Computed values

According to r2SCAN ΔSCF on r2SCAN+rVV10 geometries, a Cl atom (bonded to Mo) of intact adsorbed MoO2Cl2 on hydroxylated monoclinic ($\bar{1}$11) HfO$_{2}$ with surface densities of 2.3 × 10¹⁴ cm⁻² terminal OH, 2.3 × 10¹⁴ cm⁻² bridging OH and 2.3 × 10¹⁴ cm⁻² H$_{2}$O (at a coverage of 0.76/nm²) (remark: not checked against measurements; a bond of the surface opens) has a Cl 2p3/2 XPS chemical shift referenced to the Cl atom bonded to Mo in the free MoO$_{2}$Cl$_{2}$ molecule of -2.77 eV, an initial-state contribution to the Cl 2p3/2 core-level shift relative to Cl bonded to Mo in gas-phase MoO$_{2}$Cl$_{2}$ of -1.41 eV and a Cl 2p3/2 core-level shift minus its initial-state part, relative to Cl bonded to Mo in gas-phase MoO$_{2}$Cl$_{2}$ of -1.36 eV.

According to HSE06 ΔSCF on r2SCAN+rVV10 geometries, a Cl atom (bonded to Al of the surface) of reacted SiHCl3 (split into Cl2HSi (on Al and N) and Cl (on Al)) on bare AlN(10-10) (coverage 1.08 per nm²) (remark: not checked against measurements; other products may be lower) has a Cl 2p3/2 XPS chemical shift referenced to the Cl atom bonded to Si in the free SiHCl$_{3}$ molecule of -2.80 eV.